Calculated properties

Crystal	Case	Theory	Shortest H-Ru distance (adsorbate H, surface Ru) [angstrom]
atomic H adsorbate on Al-terminated RuAl(100) with a preadsorbed H density of 14.9 per nm²	simulation cell of 1.07 nm² in the surface plane	rev-vdW-DF2	1.68